- (101) surface of α-cristobalite SiO2 with 4.9 Q³ silanols/nm², band of the skeletal bend at CH bonded to two C and Ru (mixed with the antisymmetric Ru-C stretch of CH bonded to two C and Ru; one mode per cell) at the reacting site after the step O-H* + Ru(EtCp)(dmpd) → O-Ru(EtCp)* + Hdmpd (dmpd = 2,4-dimethylpentadienyl), lateral cell size 1.6 nm²: r²SCAN+rVV10 (remark: not checked against measurements; the product may have lower forms) out-of-plane IR intensity per cell 2.1 km/mol
- bare Si(001)-2×1, band of the bend of GeH bonded to three Si (2 modes per cell) at the reacting site after the step SiH2Cl2(g) → SiHCl2* + H* (at neighbouring atoms of two dimers in one row (bare Ge and bare Ge)), lateral cell size 2.4 nm²: DFT (PBEsol) (remark: not checked against measurements; the product may have lower forms; rough, from few k-points) in-plane IR intensity per cell (x + y) 410 km/mol